First-principles data

crystal, space group, system, method, remark, magnetic moment [Bohr magnetons per atom]
Co2RhRb2S4, "Fmmm, orthorhombic", "(110) facet, 4.9-Å-thick slab", HISS, -, 0.6
NiMnSrGe2, "I-4m2, tetragonal", "(100) facet, 8.3-Å-thick slab", PBEsol, -, 0.6
BaCoO2, P3121, "(10-10) surface, 16.4 Å film", GAM, -, 0.8
NiPt3Fe4, "P4/mmm, tetragonal", "(110) facet, 3.8-Å-thick slab", HSE06, "doubtful: the cells may be in different spin or electronic states, so their differences needn't come from the stated change", 1.9
TcCoSr2O6, "I4/m, tetragonal", "(100) facet, 8.2-Å-thick slab", PBEsol, not the ground state, 0.2
CuCd2P2O8, "P-1, triclinic", "(001) facet, 19.5-Å-thick slab", TM, -, 0.1
Ni3Co2RuTa2, "Amm2, orthorhombic", -, rev-vdW-DF2, -, 0.1
Zn2AuPd6, -, "(010) film, thickness ≈ 11 Å, indexed as {001} in the underlying tetragonal cell, Ni substituted for the outermost Pd", PBEsol, -, 0.1
MnHf2B2, "P4/mbm, tetragonal", "(101) facet, 7.3-Å-thick slab", PBEsol, -, 0.3
CrAlSe3, Cmc21, "sheet, 1 layer", vdW-DF-cx, -, 0.6
Cu6Co, "R-3, rhombohedral", -, r2SCAN, -, 0.3
Ni3Co2, "C2/m, monoclinic", -, PBEsol, -, 1.0
CuSO4, "P-42c, tetragonal", "(101) facet, 3.9-Å-thick slab", HSEsol, -, 0.2
MoTa2ZrS8, "Pmm2, orthorhombic", -, SCAN+rVV10, "doubtful: a missing or small moment may come from starting with too little spin, or none", 0.0
CoPt3Al4, Im-3m, -, r2SCAN+SOC, -, 0.2
Fe2YO6, "P-31m, trigonal", -, PBEsol, -, 0.6